Calculated properties

- HfSiO4 (I41/amd), phosphorus incorporated on the silicon sublattice adjacent to an oxygen vacancy defect, charge -1, atom: Hf with 7 O at 1.99 to 2.36 Å, 2.3 Å from the defect: HSE06 ΔSCF on r²SCAN geometries (remark: such values missed their lab check, which had only other elements; the frozen core may make Hf's shifts 10 to 20% too large) change in hafnium 4f binding energy from its perfect-crystal value -0.93 eV
- 1L WSe2 covered by amorphous HfO2, Hf atom (bonded to 6 O at 1.98 to 2.34 Å; 2.4 Å from the defect's centre; 2.5 Å into the amorphous HfO2 from the interface) at an O vacancy (charge +2; 1.5 Å into the amorphous HfO2 from the interface) in a stack: r²SCAN ΔSCF on HSE06+D3(BJ) geometries (remark: atoms' shifts narrowly missed their lab check; one small model of the interface; includes a wider rearrangement of the stack; the frozen core made Hf's shifts 21% too large in test molecules) core-level shift (CLS) of Hf 4f from its mean binding energy inside the pristine (defect-free) amorphous HfO2 0.23 eV
- W(001)/o-Hf0.5Zr0.5O2/W(001) capacitor with an excess of 6.0 O/nm², Hf atom (bonded to 6 O at 2.01 to 2.23 Å; 2.1 Å from the defect's centre; 3.1 Å into the orthorhombic Hf0.5Zr0.5O2 from the electrode's outer plane that the polarization points away from) at an O vacancy (1.4 Å outside the electrode's outer plane that the polarization points away from) in a stack: LAK ΔSCF on r²SCAN geometries (remark: atoms' shifts narrowly missed their lab check; one small model of the interface; the stack has a lower, rebuilt form; atoms move off their sites; the defect has rebonded away from its first site; the shift's zero is unsure by a few tenths of an eV; the frozen core made Hf's shifts 21% too large in test molecules) hafnium 4f binding-energy shift relative to the mean line of defect-free orthorhombic Hf0.5Zr0.5O2 atoms 3 to 5.5 Å from the metal -0.35 eV
- monoclinic HfO2 (P21/c), C on O's site next to Ti on Hf's site, charge -2, on the O site with 4 Hf at 2.14 to 2.25 Å, atom: Hf with 6 O at 2.06 to 2.27 Å and 1 C at 2.17 Å, 2.2 Å from the defect: HSE06 ΔSCF on r²SCAN geometries (remark: such values missed their lab check, which had only other elements; the frozen core may make Hf's shifts 10 to 20% too large) change in hafnium 4f binding energy from its perfect-crystal value -1.27 eV
- hexagonal La2O3, hafnium incorporated on the lanthanum sublattice adjacent to zirconium incorporated on the lanthanum sublattice, charge 0, on the O site with 4 La at 2.37 to 2.45 Å, atom: Hf with 6 O at 2.08 to 2.17 Å, part of the defect: r²SCAN ΔSCF (remark: such values missed their lab check, which had only other elements; the frozen core may make Hf's shifts 10 to 20% too large) Hf 4f BE shift referenced to the hafnium-on-lanthanum defect with charge +1 -0.46 eV, initial-state contribution to the Hf 4f core-level shift relative to substitutional Hf on the La site in charge state +1 -0.20 eV, final-state contribution to the Hf 4f core-level shift relative to Hf on the La site in charge state +1 -0.26 eV
- HfO2/nitrided SiO2 bilayer on a (001)-oriented silicon substrate, Hf atom (bonded to 7 O at 2.04 to 2.37 Å; 5.3 Å into the amorphous HfO2 from the SiO2/HfO2 interface nearest the channel's lower face) in a stack: PBEsol ΔSCF on HSE06 geometries (remark: atoms' shifts narrowly missed their lab check; one small model of the interface; a final state kept from drawing electrons into an empty level; the frozen core made Hf's shifts 21% too large in test molecules) hafnium 4f binding energy minus its average over the interior of the amorphous HfO2 layer 0.27 eV, initial-state Hf 4f CLS (vs. a-HfO2 interior average) 0.31 eV, final-state (relaxation) component of the Hf 4f chemical shift referenced to the mean peak position inside the amorphous HfO2 -0.04 eV
- AlN, beryllium incorporated on the aluminum sublattice adjacent to hafnium incorporated on the aluminum sublattice, charge 0, atom: Hf with 5 N at 2.00 to 2.77 Å, part of the defect: HSE06 ΔSCF on r²SCAN geometries (remark: such values missed their lab check, which had only other elements; the frozen core may make Hf's shifts 10 to 20% too large) Hf 4f BE shift referenced to the hafnium-on-aluminum defect with charge +1 -0.63 eV
- m-HfO2(010) sandwiched by Pt(111) electrodes, Hf atom (bonded to 5 O at 1.99 to 2.25 Å, 1 F at 2.11 Å and 1 Pt at 3.20 Å; bonded to the added F; 3.0 Å into the monoclinic HfO2(010) from the electrode's outer plane) at F on O's site (2.4 Å into the monoclinic HfO2(010) from the electrode's outer plane) in a stack: LAK ΔSCF on r²SCAN geometries (remark: atoms' shifts narrowly missed their lab check; one small model of the interface; the frozen core made Hf's shifts 21% too large in test molecules) XPS binding-energy shift of Hf 4f from the same atom's defect-free value 0.38 eV
- HfO2 on (001)-oriented Si, Hf atom (bonded to 5 O at 2.01 to 2.17 Å and 1 Hf at 3.46 Å; 2.0 Å from the defect's centre; 6.7 Å into the amorphous HfO2 from the interface) at an O vacancy (charge 0; 6.6 Å into the amorphous HfO2 from the interface) in a stack: HSE06 ΔSCF (remark: atoms' shifts narrowly missed their lab check; one small model of the interface; the frozen core made Hf's shifts 21% too large in test molecules) core-level shift (CLS) of Hf 4f from its mean binding energy inside the pristine (defect-free) amorphous HfO2 -0.48 eV
- amorphous HfO2 on amorphous In2O3, Hf atom (bonded to 6 O at 2.01 to 2.60 Å; 2.4 Å from the defect's centre; 0.6 Å into the amorphous HfO2 from the interface) at an O vacancy (charge +2; at the interface) in a stack: r²SCAN ΔSCF on HSE06 geometries (remark: atoms' shifts narrowly missed their lab check; one small model of the interface; includes a wider rearrangement of the stack; the frozen core made Hf's shifts 21% too large in test molecules) core-level shift (CLS) of Hf 4f from its mean binding energy inside the pristine (defect-free) amorphous HfO2 0.35 eV
- amorphous InGaZnO4 capped with amorphous HfO2, Hf atom (bonded to 6 O at 2.03 to 2.19 Å; 3.4 Å from the defect's centre; 0.1 Å into the amorphous InGaZnO4 from the interface) at an O vacancy with added H (charge +3; 2.7 Å into the amorphous HfO2 from the interface) in a stack: HSE06 ΔSCF (remark: atoms' shifts narrowly missed their lab check; one small model of the interface; includes a wider rearrangement of the stack; atoms move off their sites; the passivant doesn't stay bonded at the defect; the frozen core made Hf's shifts 21% too large in test molecules) XPS binding-energy shift of Hf 4f from the same atom's defect-free value 0.41 eV
- m-phase HfO2(001) contacted on both sides by TaN(001), Hf atom (bonded to 5 O at 1.98 to 2.68 Å and 1 N at 2.10 Å; 2.6 Å from the defect's centre; 2.5 Å into the monoclinic HfO2(001) from the electrode's outer plane) at an O vacancy (1.9 Å into the monoclinic HfO2(001) from the electrode's outer plane) in a stack: r²SCAN ΔSCF (remark: atoms' shifts narrowly missed their lab check; one small model of the interface; the stack has a lower, rebuilt form; atoms move off their sites; without the defect, a final state screened by an electron from the metal, up to 1 eV under the poorly screened one; a final state screened by an electron from the metal, up to 1 eV under the poorly screened one; the frozen core made Hf's shifts 21% too large in test molecules) XPS binding-energy shift of Hf 4f from the same atom's defect-free value -0.47 eV
- HfZrO4 (Pc), fluorine incorporated on the oxygen sublattice adjacent to scandium incorporated on the hafnium sublattice, polar orthorhombic phase, Hf and Zr in alternate (001) planes, charge 0, on the O site with 2 Hf at 2.04 to 2.13 Å and 1 Zr at 2.17 Å, atom: Hf with 6 O at 2.02 to 2.23 Å and 1 F at 2.25 Å, 2.3 Å from the defect: r²SCAN ΔSCF (remark: such values missed their lab check, which had only other elements; the frozen core may make Hf's shifts 10 to 20% too large) change in hafnium 4f binding energy from its perfect-crystal value 0.19 eV, initial-state Hf 4f binding-energy shift with respect to the pristine crystal 0.17 eV, final-state relaxation contribution to the Hf 4f BE shift from the perfect-lattice value 0.02 eV